Compound	Space group	Case	Theory	Average distance between the defect P atom and 4 neighboring Ga atoms [Å]
wurtzite GaN	P63mc	P on N's site next to a vacancy of N, charge -1, Cs symmetry	PBEsol at r2SCAN's lattice	2.248